DFT results

| formula | symmetry | case | functional | remark | result |
|---|---|---|---|---|---|
| tetragonal LaRu₂SiAs | I4mm | P = 4 GPa | PET-MAD-S 1.6 (machine-learned potential) | without LO-TO splitting | highest optical phonon frequency at Γ 340 cm^-1 |
| tetragonal CoCuAl₂ | P4/mmm | - | r2SCAN | - | V/N 12.1 Å3/atom |
| monoclinic BaSrPtI | P2₁/m | - | HSEsol | - | theoretical VBM–CBM gap 0.00 eV |
| trigonal ZrV₂S₃Se₃ | P3m1 | - | HSE06+D3(BJ) | - | theoretical VBM–CBM gap 0.00 eV |